{"compound": "ReAl6", "space_group": "Cmcm", "system": "0.2 at.% excess Re", "method": "r2SCAN + transition-state theory with r2SCAN vibrations", "remark": "this method missed its lab check on diffusion in compounds; a lower path may exist", "Arrhenius activation energy of the c-axis mass-transport diffusion coefficient of Re (not the tracer coefficient) at 300 °C [eV]": 2.75, "log10 D_Re (cm²/s) at 100 °C, ∥ c, net transport, not tracer": -38.8, "log10 D_Re (cm²/s) at 300 °C, ∥ c, net transport, not tracer": -25.9, "log10 D_Re (cm²/s) at 400 °C, ∥ c, net transport, not tracer": -22.3, "c-axis diffusion prefactor D_0 for net mass transport of Re (non-tracer) [cm²/s]": 0.02, "V_a of D_Re parallel to the c-axis (net-transport diffusivity, not tracer) [atomic volumes]": -0.39}